Simulation summary

Formula & Case & Method & Remark & Hafnium 4f7/2 core-electron binding energy shift (ΔCEBE) from the same level in the substrate [eV] & Initial-state component of the Hf 4f7/2 binding energy shift with respect to the substrate line [eV] & Core-hole screening contribution to the Hf 4f7/2 BE shift relative to the substrate signal [eV] \\
\hline
hydroxylated monoclinic HfO2(001), with 7.6 bridging OH per nm² & surface Hf atom (bonded to 6 O, and to O of the adsorbate; 1.1 Å below the adsorbate-free surface's top heavy atom) beside the adsorbed product of the step O-HfCl3* + H2O → O-HfCl2(OH)* + HCl (earlier: HfCl4 binds at O-H and loses Cl as HCl), coverage 0.95 per nm² & r²SCAN ΔSCF on r²SCAN+rVV10 geometries & its lab check passed, but had no case like this; the product may have lower forms; less sure for a transition metal in a compound & 0.26 & 0.07 & 0.19 \\